- KBa3(N3)Te3 in P2/m: HSE06 calculated bandgap 2.45 eV
- CaCd4Cl10 in R-3m: G0W0 with spin-orbit coupling calculated bandgap 5.94 eV